Calculated properties

Task: estimate the r2SCAN+rVV10 result for rhombohedral NaTlPb2Br6 in R3.
Answer: hole effective mass in the ab plane 0.57 mₑ and c-axis hole mass mh,c 0.87 mₑ

Task: estimate the r2SCAN+U result for triclinic Ac2MoSbO8 in P-1.
Answer: hole effective mass along a direction 4° from [1−11] 4.1 mₑ and hole effective mass along a direction 8° from [1−1−1] 14 mₑ